r²SCAN gives Sc3Pd2Au3 (P-62m) a G of 42.5 GPa, a Young's modulus of 114 GPa, a Poisson ratio (ν) of 0.34, a D_calc of 10.6 g/cc, a bulk modulus B of 116 GPa and an A^U of 0.13.